Computed values

We ran r2SCAN meta-GGA on Bi solute at the Σ9 (111)/(-1-15)[1-10] asymmetric tilt GB in fcc Cu (solute coverage of one atom per 1.00 nm²) (remark: not checked against measurements) and found that its free-surface segregation energy from a substitutional site in bulk Cu (negative if bound) (solute at its most stable site on either fracture surface) is -3.10 eV.